| Compound | Space group | System | Method | Remark | Result |
|---|---|---|---|---|---|
| NiFe3Co3 | Fmm2 | - | r²SCAN | - | atomic volume 11.3 A^3/atom |
| Cu5Al2Si | I4/mmm | (100) surface, 3.8 Å film | r2SCAN+D4 | - | mean density of states in a window of roughly ±0.2 eV centred on E_F 0.425 states/eV per atom |
| HfMoO5 | Pm | - | LDA | doubtful | harmonic average of the effective mass of holes over crystal directions 2.515 m0 |
| Ru4RhAl5 | P4/mmm | (101) surface, thickness t = 8.7 Å | HSE | - | calculated bandgap energy 0.00 eV |
| NiF3 | R-3 | (11-20) surface, thickness t = 4.8 Å | vdW-DF | - | EA 8.10 eV |
| W3Mo2 | Fmmm | - | GGA-PBEsol | - | mean density of states in a window of roughly ±0.2 eV centred on E_F 0.529 states/eV per atom |
| RhPd4 | R-3m | neutral vacant Pd site (next to 12 Pd), supercell of 35 atoms | BEEF-vdW | - | mean density of states in a window of roughly ±0.4 eV centred on E_F 1.711 states/eV per atom |
| Mo3SiGe5 | C2 | - | HSE03 | doubtful: it includes the strain energy of another functional's geometry | formation energy referenced to the P6222 phases of MoSi2 and MoGe2 14.65 meV/atom |
| TiV2Mn | Immm | - | PBEsol+DMFT | - | largest long-lived d-shell local moment in the paramagnetic state 0.223 μB; instantaneous d-shell moment (maximum over sites) 1.893 μB; QP mass enhancement 1.278 |
| SbSe2 | C2/m | freestanding sheet, N = 2 layers | HSE06+D3 | - | ⟨d_NN⟩ 2.493 angstrom; thickness between the outermost atoms 8.550 angstrom; mean interlayer d-spacing 5.411 angstrom |
| shortite Na2Ca2C3O9 | - | substitutional Cl impurity at the O site (site 3 of 4), Cl doping level: 2.78% | mTASK | - | total spin moment per cell 1 μB; max. atomic spin moment m_s 0.354 μB |
| NbMo3S4Se4 | Cm | - | LDA | doubtful: it includes the strain energy of another functional's geometry | ΔH_f -0.94 eV atom⁻¹ |